Computed values

According to hybrid DFT (HSE06), rhombohedral VGd2O2Se2 in R-3m has a calculated least direct gap of 2.86 eV and a calculated band gap with spin-orbit coupling of 2.68 eV.
According to optB86b-vdW, the (0001) surface plane of rhombohedral WTaTe2S2 in R-3m has a work function of 6.1 eV.
At the DFT (r2SCAN) level, Cs2GeSe3 in C2/m shows a formation energy of -1.1 eV/atom.
According to DFT (r2SCAN), tetragonal Pt4Sc5Ba2Sb5S2 in I-4m2 has a bulk modulus of 80 GPa.
According to DFT (r2SCAN), rhombohedral AgYO2 in R-3m has a volume of 16 Å³/atom.
At the r2SCAN+rVV10 level, monoclinic Sn5AlCd5Ag12GdTe12Se12 in C2 (remark: the magnetic order is undecided) shows a magnetic moment of 0.1 μB/atom.
At the DFT (r2SCAN) level, the (310) surface of PbMg2O4 in Fd-3m shows a surface energy of 1.6 J/m2.
At the DFT (r2SCAN) level, the (110) surface plane of cubic Pd12Ta in Im-3 shows a surface energy of 1.6 J/m2.